First-principles data

Q: What does DFT-HSE06 give for Tl₂MnGeCl₆ in #148?
A: The calculated E_gap is 3.59 eV.